First-principles data

With r2SCAN, we obtain for CdO3Zr [Pna21, #33] a net magnetic moment of 0.00 μB/atom.

Calculations on As2O9Zr2 [Cmce, #64] with r2SCAN yield a net magnetic moment of 0.00 μB/atom.

Calculations on In4SeSiTe3 [Pa-3, #205] with r2SCAN+rVV10 yield a net magnetic moment of 0.00 μB/atom.

With r2SCAN+rVV10, we obtain for LiMoO3 [P-1] a net magnetic moment of 0.00 μB/atom.

With r2SCAN, we obtain for Y4Rh3Pt9 [I4/mmm] a net magnetic moment of 0.00 μB/atom.

With HSE06, we obtain for CuBF4 [I-4] a net magnetic moment of 0.00 μB/atom.

With r2SCAN, we obtain for GeHfO4 [C2, #5] a net magnetic moment of 0.00 μB/atom.

With r2SCAN, we obtain for Ta15V2In2 [P4/mmm] (remark: the magnetic order is undecided) a net magnetic moment of 0.00 μB/atom.

With r2SCAN, we obtain for KTi4GeO2Te2 [Amm2] a net magnetic moment of 0.00 μB/atom.

Calculations on BiO32Rb8Sr8V7 [P1, #1] with r2SCAN yield a net magnetic moment of 0.00 μB/atom.

With r2SCAN+rVV10, we obtain for Pd33Se4 [Cmmm] (remark: the magnetic order is undecided) a net magnetic moment of 0.24 μB/atom.

Calculations on BaC2K4N4O [C2/m, #12] with r2SCAN yield a net magnetic moment of 0.00 μB/atom.

With r2SCAN, we obtain for Hf2HgS4 [P-3m1, #164] a net magnetic moment of 0.00 μB/atom.

With r2SCAN+rVV10, we obtain for GeO3Zn [P4/mbm, #127] a net magnetic moment of 0.00 μB/atom.

Calculations on CoMn [P4/mmm, #123] with r2SCAN yield a net magnetic moment of 0.07 μB/atom.

Calculations on O4Sr2Zr [Pbca, #61] with r2SCAN0 yield a net magnetic moment of 0.00 μB/atom.